compound  symmetry  system  method  ΔE_sub [eV]
SnSi4Ge5  I-4m2  B substituting for Si (site 1 of 2), 1 in 12  PBE  0.9